With r2SCAN, we obtain for an O atom (bonded to 3 In and 1 Zn; 3.44 Å from the defect) at interstitial H (charge +1; as a hydroxyl; nearest metals Ga at 2.5 Å, In at 2.6 Å, In at 2.7 Å, In at 2.9 Å and Ga at 2.9 Å) in amorphous InGaZnO4 (remark: not checked against measurements; a learned potential made the glass; includes a lasting rearrangement of the glass; without the cell's charged background, about 0.2 eV higher per unit of positive charge; with the core hole its sign may differ) an O 1s binding energy shift in the initial-state approximation, relative to the O mean in the pristine film of 0.42 eV and an initial-state oxygen 1s core-electron binding energy minus that of the same atom without the defect of 0.01 eV.